Formula	Space group	Functional	Remark	Highest Γ-point phonon frequency [1/cm]
Ni2GeSi	P21/m	PET-OMat-S (machine-learned potential)	without LO-TO splitting	374
Sc3InAlN5	I4mm	DFT-PBEsol	without LO-TO splitting	764
SnGeSSe	Pmc21	PET-OMat-S (machine-learned potential)	without LO-TO splitting	285
Li2Au5	C2/m	PET-OMAD-S (machine-learned potential)	without LO-TO splitting	388
Sb2SSeTe	R3m	PBE+D3(BJ)	without LO-TO splitting	232
In3Ga2PAs4	R3m	DFT-PBE	without LO-TO splitting	307
In2Al5	C2/m	PET-OMat-S (machine-learned potential)	without LO-TO splitting	330
GaAl4N5	C2/m	SevenNet-0 (machine-learned potential)	without LO-TO splitting	745
ScInN2	R-3m	MACE-MPA-0 (machine-learned potential)	without LO-TO splitting	495
Ni4InSb	P-6m2	DFT-PBE	without LO-TO splitting	245
Co2NiGe	Fm-3m	PET-OMat-S (machine-learned potential)	without LO-TO splitting	254
NiZnGa4	C2/m	PET-OMat-S (machine-learned potential)	without LO-TO splitting	235
MgCd2ZnO4	P3m1	MACE-MPA-0 (machine-learned potential)	without LO-TO splitting	541
Bi2Sb2STe5	Cm	PET-MAD-S 1.6 (machine-learned potential)	without LO-TO splitting	233
TiTa2Nb2N5	C2/m	DFT-PBEsol	without LO-TO splitting	681
ZnSnAsSb	R3m	DFT-PBEsol	without LO-TO splitting	226
CoCu	P-6m2	PW91	without LO-TO splitting	248
WReCo2P2	Pmn21	SevenNet-l3i5 (machine-learned potential)	without LO-TO splitting	419
GaAlAsSb	R3m	DFT-PBE	without LO-TO splitting	339
Ti2N2ClBr	Pmm2	PET-MAD-S 1.6+D3(BJ) (machine-learned potential)	without LO-TO splitting	645
Pd2AgSn2	P3m1	DFT-PBEsol	without LO-TO splitting	204
WMoN2	P3m1	DFT-PBEsol	without LO-TO splitting	740
PdNiGaAl	P4mm	PET-OMat-S (machine-learned potential)	without LO-TO splitting	300
NbW4	I4/mmm	PET-OMAD-S (machine-learned potential)	without LO-TO splitting	231